DFT results

Q: What does r2SCAN on HSE06 geometries give for Hg(Ga) in wurtzite gallium mononitride (charge 0, spin 1/2, about Cs symmetry, nucleus: Ga with 4 N at 1.93 to 1.94 Å, 1.94 Å from the atom with the most spin, mean of 2 alike) (remark: the isotropic part lacks core polarization; in a test radical the isotropic part was over 25% off the all-electron value)?
A: The A_iso(⁶⁹Ga) is -81.8 MHz and the anisotropic part (A∥ − a_iso)/2 of the ⁶⁹Ga hyperfine interaction is 1.51 MHz.

Q: What does r2SCAN on HSE06 geometries give for Ca on Ga's site next to In on Ga's site in beta-Ga2O3 (C2/m) (charge +1, spin 1, on the Ga site with 6 O at a mean 2.00 Å and the Ga site with 6 O at a mean 2.00 Å, about C1 symmetry, nucleus: Ga with 4 O at 1.80 to 1.91 Å, 1.91 Å from the atom with the most spin) (remark: the isotropic part lacks core polarization; in a test radical the isotropic part was over 25% off the all-electron value)?
A: The A_iso(⁶⁹Ga) is -38.7 MHz and the anisotropic part (A∥ − a_iso)/2 of the ⁶⁹Ga hyperfine interaction is 0.80 MHz.